DFT results

r2SCAN predicts that a (001)-oriented BaLaV2O6 surface (space group No. 123) has a surface formation energy of 1.2 J/m2.
r²SCAN+U gives CoFeF5 (space group P-1) a magnetic moment of 0.0 Bohr magnetons per atom.
r2SCAN gives Au2Si3Bi (space group No. 1) a crystal density of 8.68 g/cm3, an energy above the lowest-energy combination of other phases of 59 meV atom⁻¹, a cohesive energy of the solid of 3.80 eV per atom and a DOS at EF of 0.18 per eV per atom.
r²SCAN+U gives SrMnO2(SO4) (space group P-1) a crystal density of 3.79 g/cm3, an energy above the lowest-energy combination of other phases of 78 meV atom⁻¹ and a DOS at EF of 0.10 per eV per atom.
r2SCAN gives Ge2ON2 (space group No. 58) a crystal density of 4.47 g/cm3, an energy above the lowest-energy combination of other phases of 63 meV atom⁻¹ and a cohesive energy of the solid of 4.63 eV per atom.
r2SCAN predicts that CrTh2N3 (space group No. 71) has a bulk modulus B0 of 198 GPa.
r2SCAN gives PbNiO3 (space group No. 227) a formation enthalpy of -0.8 eV per atom.
r²SCAN+DMFT at 600 K with a fixed double counting gives VCrMn4Co6B6 (space group No. 25) (double counting: fixed, bands: r2scan, kelvin: 600) a percentage of magnetic-ion-derived states at the poorer edge of the DMFT gap Eg, reported as 0 if Eg is zero or set by a wide band of 0.00 %.